Calculated properties

HfTa2Nb5 (#123)
functional: r²SCAN
total magnetic moment per atom: 0.00 μB/atom

Mg5Sn3(CN2)2N6 (#166)
functional: mBJ
theoretical offset of the smallest direct gap above E_g from the modified Becke–Johnson (mBJ) potential: 0.00 eV

Ho4SnTe3 (I4/mmm), (001) surface
functional: r²SCAN+rVV10
surface energy: 0.70 J/m^2

SrCaAuBi (#129), (101) face
functional: r²SCAN
surface energy: 0.50 J/m^2

TaSe2 (R-3m)
functional: optB86b-vdW
volumetric mass density: 8.42 g/cm3
formation energy with respect to competing phases: 27 meV atom⁻¹
DOS(E_F): 0.56 per eV per atom
measured: density 8.593 g/cm³ (CdCl2 type, powder, X-ray density)

AuAt (#216)
functional: r²SCAN+rVV10
volumetric mass density: 9.43 g/cm3
formation energy with respect to competing phases: 247 meV atom⁻¹
DOS(E_F): 0.02 per eV per atom

Cs3TaTe2S2 (#62)
functional: r²SCAN+rVV10
volumetric mass density: 4.46 g/cm3
formation energy with respect to competing phases: 31 meV atom⁻¹
energy of cohesion: 3.99 eV/atom

Mn8FeGe7N16 (#82)
functional: r²SCAN
heat of formation: -0.38 eV/atom